We ran optB88-vdW on Ge substituting for Si (next to 1 Co, 6 Ni and 6 Si) in CoNi3Si4 in R3 (1 in 16) and found that its electronic DOS in a window of about ±0.4 eV centered on the Fermi energy is 0.367 states/eV per atom.
We ran PBE on Zr4C3N in R-3m and found that its electronic DOS in a window of about ±0.4 eV centered on the Fermi energy is 0.172 states/eV per atom.
When IrCuAl4 in I422 is calculated with PBE, the electronic DOS in a window of about ±0.4 eV centered on the Fermi energy is 0.420 states/eV per atom.
When MnCoP in No. 62 is calculated with PBE, the electronic DOS in a window of about ±0.4 eV centered on the Fermi energy is 0.510 states/eV per atom, the DOS spin polarization near EF is -16.88 % and the largest atomic spin magnetic moment is 2.536 μB.